Simulation summary

With PBEsol, we obtain for PbCd2Te3 (Cc) (remark: doubtful) a length of lattice vector a of 7.752 angstrom, a cell length b of 15.56 angstrom, a unit-cell edge length c of 7.687 angstrom and a conventional unit-cell parameter β of 107.8 °.